Simulation summary

Formula  Symmetry  Case  Functional  Remark  ΔE_sub [eV]
alpha-SnS  Pnma  Mo substituting for Sn, 1 in 16  DFT (r2SCAN)  -  1.91
Ba3Hf2InO9  P-3m1  Ca_Ba center (site 1 of 2), 1 in 6  DFT-PBEsol  -  0.53
Cu4In3GaO8  P2/m  Cl substituting for O (site 3 of 4), 1 in 16  DFT-PBEsol  -  2.76
Mg6LaCu2  P4/mmm  Ca substituting for Mg (site 2 of 3), 1 in 24  DFT-PBEsol  -  0.20
BaPtSnGe2  I4mm  Ag_Pt center, 1 in 5  r²SCAN+SOC  doubtful: it includes the strain energy of another functional's geometry  1.44
InGa2B2P5  R3m  As_P center (site 5 of 5), 1 in 15  r²SCAN+SOC  doubtful: it includes the strain energy of another functional's geometry  0.60
Ir2CoNiAl4  P4/mmm  Ag_Ni center, 1 in 4  DFT-PBEsol  -  1.37
VW5Mo6  Immm  Nb_Mo center (next to 2 V and 6 W), 1 in 12  DFT (r2SCAN)  -  -0.05
Co2ZrSi2  I4/mmm  Zn_Co center, 1 in 10  DFT (r2SCAN)  -  1.46
Ca3MgO4  Pmmm  Zn_Mg center, 1 in 4  SevenNet-0 (machine-learned potential)  -  2.43
PtTeCl2  P21/m  Bi substituting for Pt, 1 in 8  DFT (r2SCAN)  doubtful: it includes the strain energy of another functional's geometry  0.40
Cd4Hg2Se5Te  P3m1  Ga_Hg center (site 2 of 2), 1 in 6  DFT (LDA)  doubtful: it includes the strain energy of another functional's geometry  -0.24
ZrIrSn  P-62c  Cd_Sn center, 1 in 12  hybrid DFT (HSE06)  doubtful  1.18
Ti3InN  Pm-3m  Al substituting for In, 1 in 8  SOGGA  doubtful: it includes the strain energy of another functional's geometry  -0.24
Sn2Ge2Se3Te  Pm  I_Se center (site 4 of 6), 1 in 12  hybrid DFT (HSE06)  doubtful: it includes the strain energy of another functional's geometry  1.07
In3Ga3As2Sb4  Pmm2  Cd_Ga center (site 1 of 3), 1 in 6  DFT-PBEsol  -  0.57
In10Sn4Bi  I4/m  Ag_In center (8-fold site), 1 in 20  r²SCAN+SOC  -  0.19
Sc2Hf2Ir3  R-3m  Ag_Ir center (11-fold site), 1 in 21  DFT-PBEsol  -  2.37
V7Al  R-3m  Zn_Al center, 1 in 4  vdW-DF2  doubtful: it includes the strain energy of another functional's geometry  0.86
AlB2-type titanium diboride  -  In_Ti center, 1 in 8  rMS-RPBEl  -  6.61
CrB-type yttrium monosilicide  Cmcm  Sn_Si center, 1 in 16  r²SCAN+D3(BJ)  -  0.50
CuHg2InS4  Pmn21  Pb_Cu center, 1 in 4  DFT (LDA)  doubtful: it includes the strain energy of another functional's geometry  1.37
La2InSi2  P4/mbm  Ge_Si center, 1 in 12  hybrid DFT (HSE06)  -  -0.23
Ca5As3  P63/mcm  Na substituting for Ca (14-fold site), 1 in 20  MACE-MPA-0 (machine-learned potential)  -  0.54